Calculated properties

compound, symmetry, functional, energy of formation [eV/atom]
CoRuTe4, "P2_1/c, no. 14", r²SCAN, -0.24
Tl3ThCl7, Cm, r²SCAN+rVV10, -1.84
NaPb2Pt, "Cmcm, no. 63", r²SCAN, -0.35
PdPt3Y4, "Pm, no. 6", r²SCAN, -1.25
MnFeCo2, P4/mmm, r²SCAN, -0.20
BaO5Tm2Zn, "Pnma, no. 62", r²SCAN, -3.24
Al7Cu2EuY2, "R-3m, no. 166", r²SCAN, -0.51
Br5Hg2Rb, "P2_1/m, no. 11", r²SCAN+rVV10, -0.91
YCo2Sb2, I4/mmm, r²SCAN, -0.36
F6GeHg3S2, "P-3m1, no. 164", r²SCAN+rVV10, -1.68
Cs2CuAsO4, P21/m, r²SCAN, -1.57
CsGeKS2Te, "C2/m, no. 12", r²SCAN+rVV10, -1.01
HfTiNi2, P21/m, r²SCAN, -0.45
HgKLiS2, "I-4m2, no. 119", r²SCAN, -1.00
GeO5SnSr, "C2/c, no. 15", r²SCAN, -2.30
BiIn6, "R-3, no. 148", r²SCAN, 0.01
Rb2Te4TmY, "P2/m, no. 10", r²SCAN+rVV10, -1.64
CaCsS4V, "P2_1/m, no. 11", r²SCAN+rVV10, -1.57
LaRh6Sn4, P-6m2, r²SCAN, -0.59
F8Li4Zr, "Pnma, no. 62", r²SCAN, -3.54
Co3Sb4Th3, "I-43d, no. 220", r²SCAN, -0.71
Li4Mn3NiO16P4, "Pm, no. 6", r²SCAN+U, -2.46
tetragonal double perovskite CdO6Sr2W, -, r²SCAN, -2.62
ScCmGe2O7, C2, r²SCAN, -2.72